Simulation summary

compound, symmetry, method, remark, result
orthorhombic Cu2VO5, Pnnm, r²SCAN, -, V_zz(V) 3.38 ×10²¹ V/m²; (V_xx − V_yy)/V_zz at the V site 0.82; magnitude of the V quadrupole coupling constant 4.25 MHz; highest V NQR frequency 0.844 MHz
CsMgUBr6, P-31c, r²SCAN+U, -, d_NN(Mg–Br) 2.70 Å; d_NN(U–Br) 2.93 Å; d_NN(Cs–Br) 3.65 Å
Li2HgPuCl8, P2/m, r²SCAN+U, -, net magnetic moment μ 0.3 μ_B/atom
Nb4CrSi3, I4/mcm, r²SCAN, -, first-neighbor distance r(Cr–Cr) 2.47 Å; first-neighbor distance r(Si–Si) 2.47 Å; d_NN(Cr–Si) 2.53 Å; d_NN(Nb–Si) 2.63 Å
tetragonal FeNiZn2, P4/mmm, r²SCAN, -, reflectance (λ = 450 nm) 49 %; reflectance (λ = 550 nm) 53 %; reflectance (λ = 633 nm) 53 %; reflectance (λ = 650 nm) 53 %
trigonal LiInPaBr6, P-31c, HSE06, -, calculated energy gap 3.1 eV
orthorhombic Ca6Ag2Al, Immm, r²SCAN, -, density of states at the Fermi level 0.68 per eV per atom
triclinic C14H18N2O, P-1, r²SCAN+rVV10, -, atomic volume 8 Å3/atom
hexagonal Ba3InRh2O9, P6_3/mmc, r²SCAN, -, energy separation to the next valence band of the same spin 0.00 eV
MgMn4S8, R-3m, r²SCAN, -, atomic volume 19 Å3/atom
rhombohedral Sc8PSe4S3, R-3m, r²SCAN, -, width of the hyperbolic region 0.45 eV; interband ε_2 averaged over 800–2500 nm 15
monoclinic Ca2Cu2Si, C2/c, r²SCAN, -, second-order elastic constant C44 30.2 GPa; second-order elastic constant C55 46.4 GPa; second-order elastic constant C66 31.3 GPa; second-order elastic constant C15 -11.6 GPa; second-order elastic constant C25 4.6 GPa; second-order elastic constant C35 -17.1 GPa
trigonal TlSrHoCl6, P-31c, HSE06, 4f levels left out, calculated smallest direct gap 5.45 eV; bandgap calculated with spin–orbit coupling (SOC) 5.14 eV; calculated minimum direct band gap with spin-orbit coupling 5.14 eV
Sr2BiInSe5, Cmc21, r²SCAN+rVV10, -, valence-band separation E_v1 − E_v2 0.37 eV
tetragonal ScGaSn2, P4/mmm, r²SCAN, -, formation energy per atom -0.3 eV per atom
rhombohedral La4Co3, R-3m, r²SCAN, -, mean atoms-in-molecules (AIM) charge on La 1.00 e; mean atoms-in-molecules (AIM) charge on Co -1.33 e
rhombohedral RbCr(CO3)2, R-3, r²SCAN+U, -, Cr atomic magnetic moment μ(Cr) 2.47 Bohr magnetons
orthorhombic Ca3Pt, Pnma, r²SCAN, -, density of states at the Fermi level 0.56 per eV per atom
Sr3GaTi2O9, P-3m1, r²SCAN, -, interband imaginary permittivity ε″ at 3 eV 0.04; interband imaginary permittivity ε″ at 5 eV 5.0
monoclinic K2IrBr6, C2/m, r²SCAN, -, mean atomic spin moment of iridium including its induced spin density 1 Bohr magnetons
orthorhombic ZrIn2, Pnma, r²SCAN, -, density of states at the Fermi level 0.35 per eV per atom
Na3NiCo3O8, R-3m, r²SCAN+U, -, formation energy per atom -1.4 eV per atom
orthorhombic La3SiN, Pnma, r²SCAN+rVV10, -, shear elastic modulus 21.0 GPa; elastic modulus 57.7 GPa; Poisson's ratio (μ) 0.37; mass density 6.12 g cm⁻³; bulk modulus of elasticity 75.0 GPa; A^U 0.90
hexagonal ScAgAl, P-62m, r²SCAN, -, Sc 3d projected DOS at the Fermi level (states/eV per Sc atom) 0.58; Ag 4d projected DOS at the Fermi level (states/eV per Ag atom) 0.049; Al 3p projected DOS at the Fermi level (states/eV per Al atom) 0.18